Computed values

[LAK on r2SCAN geometries] amorphous InGaZnO4, In atom (neighbours O at 2.14, 2.16, 2.31 and 2.43 Å; nearest metal Zn at 3.01 Å; 2.47 Å from the defect) with the most spin in its sphere at an O vacancy holding one H (charge 0; as H on metal; the missing O was bonded to 1 In, 1 Ga and 1 Zn; nearest metals Ga at 1.8 Å, Zn at 2.1 Å, In at 2.5 Å, Zn at 2.7 Å and Zn at 3.2 Å) (remark: a learned potential made the glass; it may ionize in a larger cell; this form is never the stable one in HSE06): s-projected atomic spin population (PAW sphere) = 0.192 electrons, p-orbital spin population in the atom's PAW sphere = 0.062 electrons, on-site d spin population (PAW sphere) = 0.001 electrons